First-principles data

Compound, Space group, System, Method, Remark, Result
PbSiGe2, P3m1, +1.2% shear strain between [11-20] and [1-100], r2SCAN+rVV10, -, DOS at EF 0.098 states/eV per atom
InGa₂Al₃As₂P₄, No. 1, -, PET-MAD-S 1.6 (machine-learned potential), -, cell volume per atom 22.0 Å3/atom
L12 Pt3Zn, Pm-3m, -, rVV10, doubtful, average vF 3.718 10⁵ m/s
magnesium gallium aluminum oxide Mg₂GaAl₃O₈, No. 8, -, mBJ, -, calculated Eg 5.53 eV